GGA-PBEsol predicts that Ti3GeO in Pm-3m has a formation energy of -1.32 eV atom⁻¹.

LDA predicts that tetragonal SrNi2Sb2 in I4/mmm, no. 139 has a formation energy of -0.58 eV atom⁻¹.

HSE gives tetragonal BaPbO2 in P4/mmm, no. 123 a C13 of 54.63 GPa, a C33 of 156.7 GPa, a C44 of 38.16 GPa, a Poisson's ratio νH in the Hill approximation of 0.296, a longitudinal wave speed cL in a polycrystal of 4.158 km s⁻¹ and a S-wave velocity of the polycrystalline material of 2.239 km s⁻¹.

GGA-PBEsol predicts that orthorhombic Cd3MgS2Te2 in Pmm2, no. 25 has a bulk modulus B of 49 GPa.

SevenNet-l3i5 (machine-learned potential) predicts that CeCoNiP2 in P4/nmm (remark: without LO-TO splitting) has a highest optical phonon frequency at Γ of 342 cm^-1.

HSE gives monoclinic In3Ga4P6As in Cm, no. 8 (-0.75% biaxial strain parallel to (100)) a calculated bandgap of 1.84 eV.

HSE predicts that orthorhombic Mg3HgS3Se in Amm2, no. 38 has a calculated minimum direct band gap of 2.508 eV and a harmonic average of the effective mass of holes over crystal directions of 0.543 m_0.

WC predicts that Sc3GaAl3N7 in R3m (remark: doubtful: it includes the strain energy of another functional's geometry) has a formation energy of -1.65 eV atom⁻¹.

HSE06+D3 gives cubic SiH4 in I-43m, no. 217 (remark: doubtful: two programs disagree under rVV10) a lattice parameter a of 5.199 angstrom.

LDA gives trigonal TaW3S7Se in P3m1, no. 156 a density of states within about 0.4 eV of the Fermi energy of 0.193 states/eV per atom.

r²SCAN predicts that monoclinic Co3Ni2Si5 in C2/m, no. 12 has a density ρ of 6.859 g/cm^3, a mean distance to the closest neighbouring atom of 2.370 angstrom, a lattice parameter a of 11.57 angstrom, a lattice parameter b of 3.929 angstrom, a unit-cell edge length c of 4.790 angstrom and a ∠(a, c) of the conventional cell of 104.9 deg.

rVV10 gives cubic CH4 in I-43m, no. 217 (1.5 GPa) (remark: without LO-TO splitting) a highest optical phonon frequency at Γ of 3086 cm^-1.

PET-MAD-S 1.6 (machine-learned potential) predicts that orthorhombic In2Au4SbBi in Fmmm, no. 69 has a mean atomic volume of 23.7 A^3/atom.

rVV10 gives C5H4N2O3Se2 in P-1 (at 6 GPa) (remark: doubtful: the cell isn't fully relaxed) a mean atomic volume of 9.8 A^3/atom.

HSEsol gives tetragonal Y4AlS3 in I4/mmm, no. 139 (in the Y4InS3 lattice) a calculated bandgap of 0.00 eV.

r²SCAN predicts that monoclinic Sr2N2S in C2/c, no. 15 (in the Ca2N2S lattice) has a calculated bandgap of 0.00 eV.